DFT results

DFT (PBEsol) gives Mn2BaSb2O (P4/mmm) an electronic DOS in a window of about ±0.4 eV centered on the Fermi energy of 0.614 states/eV per atom, a G_VRH of 30.04 GPa, a VRH Young's modulus of 77.57 GPa, a maximum phonon frequency at Γ (simulation cell) of 372.9 1/cm, a largest local spin magnetic moment μ_spin of 2.988 μ_B and a Poisson's ratio (Voigt–Reuss–Hill average) of 0.291.

DFT (PBEsol) gives In3AsS3 (Cm) a heat of formation of -0.42 eV/atom.

r2SCAN+SOC predicts that Au2MgSr (P4/mmm) (cell parameters taken from CaMgAu2) (remark: doubtful) has an average electron speed at the Fermi level of 6.836 10⁵ m/s.

PBEsol+DMFT gives Ni2Zr2Y (I4/mmm) a maximum long-time d-shell magnetic moment in the paramagnetic phase of 0.042 μ_B, a maximum short-time (τ = 0) d-shell moment of 1.055 μ_B and a ratio of the quasiparticle effective mass to the band mass of 1.094.